{"compound": "(101̄1) Ta₃Fe₃BiSb₂ surface", "space_group": "P3m1, #156", "system": "without spin polarization", "method": "r2SCAN meta-GGA", "remark": "may be polar", "surface energy [J/m2]": 2.1}
{"compound": "AgMg₂Ga₂NOF₁₂", "space_group": "Cm, #8", "method": "HSE06 hybrid DFT", "theoretical least direct gap [eV]": 3.16, "theoretical band gap with spin-orbit coupling [eV]": 3.02}